At the vdW-DF3-opt1 level, the (100) surface of Mg4Zr5 in I4/mmm (18.8 Å film) shows a DOS within ~0.2 eV of EF of 1.193 states/eV per atom.